[HSE06-D3(BJ)//r2SCAN+rVV10 with a CCSD(T) cluster correction] geminal-silanol-terminated α-quartz SiO2(0001) (9.7 OH nm⁻²), etch step (*O)2SiF(OH) + HCl(g) → (*O)2SiClF + H2O(g) (HCl replacing OH), supercell cross-section 1.44 nm² (remark: not checked against measurements): E_ads = E(surface + reactant) − E(surface) − E(reactant) = -0.24 eV, ΔE (separated reactants → separated products) = 0.66 eV, reaction energy from separated reactants to adsorbed products = 0.19 eV, desorption energy of the gas-phase product = 0.47 eV